Simulation summary

Q: What does RPBE//rev-vdW-DF2 give for the Br-loss step SiBrCl2* → SiCl2* + Br* on the ScSi(010) slab (Sc/Si-terminated, bulk cell edges c < a < b) (remark: not checked against measurements)?
A: The reaction energy (each species adsorbed separately) is -1.16 eV.

Q: What does r2SCAN-D4//ωB97X-D3(BJ) give for an intermediate of the gas-phase protolysis SiH(N(CH3)2)3 + HBr → SiHBr(N(CH3)2)2 + HN(CH3)2 (total spin 0, its only reacting bonds being the reactant-side Si-N and the product-side H-N) (remark: not checked against measurements)?
A: The enthalpy at 298 K relative to the separated reactants is -64.3 kJ/mol.

Task: estimate the DFT-PBEsol result for the band of the symmetric Si-H stretch of SiH3 bonded to Si (one mode per cell) at the reacting site after the step Si2H6(g) → Si2H5* + H* (at two neighbouring top atoms (bare Si and bare Si)) on otherwise hydrogen-terminated Si(111) surface (supercell cross-section 1.2 nm²) (remark: the product may have lower forms).
Answer: mean length of the stretching bonds 1.500 Å

Q: What does r2SCAN+rVV10 give for vacancy-compensated Lu-doped Pca2₁ Hf0.5Zr0.5O2, Lu on 6.25% of cation sites and vacancies on 1.56% of O sites (in-plane cell vectors of the polar phase's (111) plane scaled by +2% biaxial strain, own orientation of lowest energy, one special quasi-random Hf15Zr15Lu2O63 cell) (remark: not checked against measurements)?
A: The computed band gap (counting any defect levels) is 3.84 eV.

Task: estimate the r2SCAN+rVV10 result for an N atom (in C10H24N3W; bonded to C and W) of the adsorbed product of the step W(NtBu)2(NMe2)2 → W(NtBu)2(NMe2)* + NMe2* on bare TiN(100) (coverage 0.86 per nm²) (remark: the product may have lower forms).
Answer: bond length N-C 1.44 Å, bond length N-W 1.78 Å and height above the adsorbate-free surface's top heavy atom 3.3 Å

Q: What does PBEsol on HSE06 geometries give for Si on As's site next to a vacancy of As in zinc-blende GaAs [F-43m] (charge +1, spin 1/2, about Cs symmetry, nucleus: As with 4 Ga at 2.45 to 2.48 Å, 2.45 Å from the atom with the most spin) (remark: this charge is never the stable one; the isotropic part lacks core polarization; in a test radical the isotropic part was over 25% off the all-electron value)?
A: The isotropic ⁷⁵As hyperfine coupling a is 19.1 MHz and the axial ⁷⁵As hyperfine coupling b (A∥ = a + 2b) is 10.9 MHz.

Task: estimate the PBE0-D3(BJ) on r2SCAN+rVV10 geometries result for the reaction Ta-O + H2S → Ta-SH + H-O of one molecule with one Ta-O bond in amorphous Ta2O5 (at one 1.87 Å bond picked as typical, with the attacked Ta bonded to 6 O, and the leaving O to 2 Ta at an angle of 135° to the bond) (remark: the same calculation in r2SCAN+rVV10 missed its lab check on reaction energies; a learned potential made the glass; other bonds change too; the search is unsure in glasses with a metal; the molecule splits at another bond first; the attacked bond doesn't fully break).
Answer: reaction energy (from the free gas and the empty glass, negative if favourable) 1.23 eV

Task: estimate the optB86b-vdW result for 1L-MoS2 on polar 1L-CuBiP2S6 (2×2 stacked on 1×1, lattice mismatch accommodated by straining the polar layer, polarized away from MoS2 with its Cu on the far side) (remark: not checked against measurements; this method probably binds layers somewhat too strongly).
Answer: interlayer binding energy 19.82 meV/Å²

Q: What does DFT-r2SCAN give for an O atom (bonded to 4 Zn; 3.04 Å from the defect) at an O vacancy (charge +2; the missing O was bonded to 4 Zn; nearest metals Zn at 2.1 Å, Zn at 2.4 Å, Zn at 2.6 Å, Zn at 3.0 Å and Ga at 3.2 Å) in non-crystalline Ga-Zn oxide of metal composition Ga:Zn = 1:5 (remark: not checked against measurements; a learned potential made the glass; includes a lasting rearrangement of the glass; without the cell's charged background, about 0.2 eV higher per unit of positive charge; with the core hole its sign may differ)?
A: The initial-state O 1s binding-energy shift (relative to its element's mean in the defect-free film) is -0.23 eV and the initial-state O 1s binding-energy shift (relative to the same atom without the defect) is 0.22 eV.

Task: estimate the DFT-r2SCAN result for a Ga atom (bonded to 4 O; 3.54 Å from the defect) at an O vacancy holding two H (charge 0; as two H on metals; the missing O was bonded to 3 Ga; nearest metals Ga at 1.7 Å, Ga at 1.9 Å, Ga at 2.3 Å, Ga at 3.3 Å and Ga at 3.4 Å) in amorphous Ga-Zn oxide (Ga:Zn = 5:1) (remark: not checked against measurements; a learned potential made the glass; with the core hole its sign may differ).
Answer: initial-state Ga 1s binding-energy shift (relative to its element's mean in the defect-free film) -0.10 eV and initial-state Ga 1s binding-energy shift (relative to the same atom without the defect) -0.17 eV

Task: estimate the r2SCAN on r2SCAN+rVV10 geometries result for a C atom (in C2H3O2; bonded to 3 H and C) of reacted acetic acid (split into C2H3O2 (on Si) and H (on N)) on a-Si3N4 terminated by F (4.3 nm⁻²) and NH (4.3 nm⁻²) (adsorbate coverage of 0.86 per nm²) (remark: one small patch, and a learned potential made the glass; the surface is metastable, as it has a lower form; other products may be lower).
Answer: Bader charge of C (ground state) 0.05 e, Bader charge of C (with the core hole, counting its charge) -1.08 e and adsorbate's gain of Bader electrons with the core hole (which overstates the charge transfer) 0.10

Q: What does RPBE on rescaled rev-vdW-DF2 geometries give for Nb in place of one Ir atom 0.6 Å below the Si-terminated IrSi(011) surface (axes b < a < c) (remark: the same calculation in rev-vdW-DF2 missed its lab check on pure metals)?
A: The substitution energy (Nb taken from solid Nb, Ir returned to solid Ir) is 1.15 eV and the segregation energy (from the like site 3.5 Å deep, negative if this site is favored) is 0.42 eV.

Task: estimate the r2SCAN+rVV10 result for an unsupported (001) nanosheet comprising 6 cationic layers of antipolar Pbca-Hf0.5Zr0.5O2 (indexed with a = 10.0 Å, b = 5.2 Å, c = 5.1 Å, Hf and Zr on alternating planes, each surface with 2 × (2 F in place of one O) per 53 Å²) (remark: not checked against measurements).
Answer: mean bond length in cation layer 1 (counted from the surface, mean of both faces) 2.063 Å, mean bond length in cation layer 2 (counted from the surface, mean of both faces) 2.142 Å and mean bond length in cation layer 3 (counted from the surface, mean of both faces) 2.141 Å

Task: estimate the r2SCAN+rVV10//rev-vdW-DF2 result for the reaction MoH2(NH3)Cp2* → MoH2Cp2* + NH3* on Mo/N-terminated β-Mo2N(001) (remark: the same calculation in rev-vdW-DF2 missed its lab check; an adsorbate's ring lies on the surface, and has nearly left its metal; the barrier may be far too high, as the path may not begin at the reactant's lowest pose).
Answer: activation barrier from the adsorbed reactant 1.39 eV

Q: What does rev-vdW-DF2 give for Ti(CH3)Cp adsorbed on Si/Ti-terminated C54-TiSi2(131) (axes a < b < c)?
A: The net Bader charge on the adsorbate is 0.22 e, the work function change on adsorption (one adsorbate per 1.11 nm²) is -0.51 eV and the highest harmonic wavenumber of the adsorbate is 3148 cm-1.

Task: estimate the r2SCAN+rVV10 result for a free-standing (001) slab of polar orthorhombic (Pca21) ZrO2 with 8 cation layers (spontaneous polarization along c, (1×2) supercell, 1 O²⁻/53 Å² shifted from the − face to the + face) (remark: not checked against measurements; the k-mesh can miss a band edge).
Answer: electron affinity (polarization's positive face) 3.55 eV and computed band gap (counting any surface states) 3.84 eV

Task: estimate the harmonic transition-state theory on r2SCAN+rVV10//rev-vdW-DF2 result for the reaction NiCp(NO)* → Ni(cyclo[CCHCHCHCH])(NO)* + H* on Ni-terminated δ-Ni2Si(100) (axes b < a < c) precovered with 5.7 CH3 per nm² (cell cross-section 1.05 nm^2) (remark: the same calculation in rev-vdW-DF2 missed its lab check on clean surfaces' barriers; the layer rearranges into a higher form than its reference, and a lower one may exist; may be too fast, as any rise to the separated fragments isn't counted).
Answer: log10 of the forward rate constant in s⁻¹ (200 °C) -0.1, log10 of the forward rate constant in s⁻¹ (300 °C) 2.4, log10 of the forward rate constant in s⁻¹ (400 °C) 4.1 and log10 of the reaction probability per collision from the gas (300 °C, if the layer doesn't block it) -0.5

Task: estimate the LAK on r2SCAN geometries result for an O atom (bonded to 3 In and 1 Zn at 1.95 to 2.54 Å) in amorphous InGaZnO_x (In/Ga/Zn molar ratio 3/2/1) (melt-quench model no. 3, without defects) (remark: such values missed their lab check; a learned potential made the glass).
Answer: quadrupole coupling C_Q of ¹⁷O 1.51 MHz

Q: What does DD-PBE0 on HSE06 geometries give for an Al–H defect pair (Al_Ti–H_i) in rutile titanium dioxide [P42/mnm, tetragonal] (charge -1, spin 1/2, about C1 symmetry, nucleus: O with 3 Ti at 1.88 to 2.04 Å, 2.04 Å from the atom with the most spin)?
A: The isotropic ¹⁷O hyperfine coupling a is 4.95 MHz, the axial ¹⁷O hyperfine coupling b (A∥ = a + 2b) is -2.30 MHz, the quadrupole coupling eQVzz/h of ¹⁷O is 1.24 MHz and the net spin on the atom (in its Voronoi cell) is 0.013 electrons.

Task: estimate the optB88-vdW//rev-vdW-DF2 result for the cleavage of adsorbed Si2H6 to adsorbed SiH3SiH2 plus adsorbed H on Ru/Si-terminated CsCl-type RuSi(110) precovered to 6.2 CO per nm² (cell cross-section 0.97 nm^2) (remark: the same calculation in rev-vdW-DF2 missed its lab check on clean surfaces' barriers; the saddle has no imaginary mode on a rigid slab; it binds differently on the clean surface; the top lies below the separated reactants or products).
Answer: energy of the transition state less that on the clean surface, both relative to the gas 1.51 eV

Q: What does RPBE on r2SCAN geometries give for vanadium diffusion by exchange with a vacancy in Ti2N (dititanium nitride) [P42/mnm, tetragonal] (substitutional on the Ti site, paired with V_Ti) (remark: not checked against measurements; activation energies built on it missed their lab check)?
A: The migration barrier (in all three dimensions) is 2.67 eV and the top of the highest hop in which the guest moves (above the lowest guest-vacancy pair) is 2.67 eV.

Q: What does DFT-r2SCAN give for Ga on Al's site next to Si on Al's site in wurtzite AlN [P63mc] (charge -1, Cs symmetry, atom: the defect's Si, with 4 N as neighbours)?
A: The on-site force constant (stiffest axis, with all other atoms held) is 40.7 eV/Å², the on-site force constant (middle axis, with all other atoms held) is 31.5 eV/Å² and the on-site force constant (softest axis, with all other atoms held) is 27.8 eV/Å².

Task: estimate the r2SCAN+rVV10 result for tetragonal MoSi2(110)/graphene-bilayer coincidence interface with Cl replacing Si (1 solute per 0.71 nm², 4:13 surface-cell coincidence, twist 13.9°, graphene strain 2.1% and 1.8%) (remark: not checked against measurements; an idealized interface, with no sites tried inside the graphene).
Answer: free-surface segregation energy from a substitutional site in bulk MoSi2 (negative if bound) (solute on the MoSi2 fracture surface) -4.93 eV

Q: What does rev-vdW-DF2 give for CH3F* ⟶ CH3* + F* on the Si-terminated ZrSi2(021) surface (c < a < b) (remark: this method missed its lab check; a structure isn't fully relaxed)?
A: The activation barrier from the adsorbed reactant is 0.79 eV and the energy of the transition state relative to the gas-phase reactant is 0.49 eV.